{"formula": "PdMnLa2O6", "sg": "#14", "xc": "DFT-PBE", "largest atomic moment [μB]": 2.40, "magnetisation [T]": 0.26, "size of the spin polarisation at Fermi level [%]": 19, "lead of parallel spins over the best other order [meV per magnetic atom]": 3}
{"formula": "VFeCuO5", "sg": "#2", "xc": "DFT-r2SCAN", "largest atomic moment [μB]": 3.78, "magnetisation [T]": 0.00, "lead of parallel spins over the best other order [meV per magnetic atom]": -195}
{"formula": "Mn2CuBe6", "sg": "P-3m1", "xc": "DFT-PBEsol", "remark": "the magnetic order is undecided", "largest atomic moment [μB]": 1.95, "magnetisation [T]": 0.45, "size of the spin polarisation at Fermi level [%]": 13, "lead of parallel spins over the best other order [meV per magnetic atom]": 2}
{"formula": "TcK2O4", "sg": "#139", "xc": "DFT-r2SCAN", "largest atomic moment [μB]": 0.35, "magnetisation [T]": 0.00, "lead of parallel spins over the best other order [meV per magnetic atom]": -40}